[transition-state theory on r2SCAN+rVV10] clean (111) surface of platinum, reaction C2H5O* → C2H4O + H* at a full inhibitor layer of ethanol (bound by EtOH → C2H5O* + ½ H2; 4.2 per nm²), 1.67 nm² surface unit cell (remark: this method missed its lab check on layers' densities and losses; other bonds change too; the loss may only thin the layer): log10 of the net rate per site in s⁻¹, ignoring competing reactions (150 °C) = 1.9, log10 of the net rate per site in s⁻¹, ignoring competing reactions (250 °C) = 4.9, log10 of the net rate per site in s⁻¹, ignoring competing reactions (350 °C) = 6.7, log10 of the net rate per site in s⁻¹, ignoring competing reactions (450 °C) = 7.7
[transition-state theory on ωB97M-V//r2SCAN+rVV10] a-Al2O3 with a surface OH coverage of 7.2 per nm², reaction O-H* + Mo(NtBu)2(NMe2)2 → O-Mo(NtBu)2(NMe2)* + HNMe2 (Mo(NtBu)2(NMe2)2 = bis(tert-butylimido)bis(dimethylamido)molybdenum) at a full inhibitor layer of acetylacetone (enol) (bound by Hacac + OH* → C5H7O2* + H2O; 3.6 per nm²), at a gas pressure of 10 Pa, in a 1.11 nm² simulation cell (remark: not checked against measurements; a surface atom is drawn up, over an unknown barrier; an unconfirmed saddle; crowded by its periodic images; one patch of a glass that a learned potential made; the slab has a lower form; with estimated vibrations): Arrhenius activation energy of the reaction from the adsorbed state (250 °C) = 1.47 eV, log10 of the rate constant of the reaction from the adsorbed state in s⁻¹ (250 °C) = -4.1
[r2SCAN-D4//ωB97X-D3(BJ)] gas-phase DI channel e⁻ + AsOCl → 2e⁻ + AsO⁺ + Cl (remark: not checked against measurements): thermochemical threshold energy at 0 K = 12.05 eV
[rev-vdW-DF2//r2SCAN+rVV10] TiN(100) (clean surface), RuO4 adsorbed on a full inhibitor layer of butanal (bound by butanal → C4H7O* + ½ H2; 5.6 per nm²), 1.78 nm² surface unit cell (remark: not checked against measurements; the adsorbed precursor is ionized, so this holds only at about one per cell): molecular adsorption energy (negative if bound) = -0.85 eV